*MoO2Cl → *MoO2 + *Cl over Mo(321) by rev-vdW-DF2 -> Mo-Cl bond length in the transition state (breaking bond) 2.86 Å, absolute value of the transition-state imaginary frequency, frozen slab 23 cm-1, net Bader charge of the adsorbate at the transition state -2.08 e, ZPE(TS) − ZPE(reactant state) -0.01 eV
MoO2Cl2* dissociation into MoO2Cl* and Cl* on the Si-terminated (112) surface of tetragonal MoSi2 with 7.3 preadsorbed O atoms per nm², 1.24 nm² surface supercell by rev-vdW-DF2 (remark: the layer has a lower arrangement that the search missed; the surface itself rearranges; may include a further rebuilding of the surface) -> Mo-Cl bond length in the transition state (breaking bond) 3.12 Å, absolute value of the transition-state imaginary frequency, frozen slab 61 cm-1, net Bader charge of the adsorbate at the transition state -3.22 e, ZPE(TS) − ZPE(reactant state) -0.01 eV
reaction of adsorbed Mo(NH2)Cl with adsorbed H to produce adsorbed Mo(NH2) and HCl on the Mo/N-terminated (001) surface of β-Mo2N by rev-vdW-DF2 (remark: the saddle is only one stage's, and another may be higher; DFT didn't follow the whole path) -> Mo-Cl bond length in the transition state (breaking bond) 2.37 Å, length of the forming Cl-H bond in the transition state 1.49 Å, absolute value of the transition-state imaginary frequency, frozen slab 624 cm-1, net Bader charge of the adsorbate at the transition state -0.30 e, ZPE(TS) − ZPE(reactant state) -0.05 eV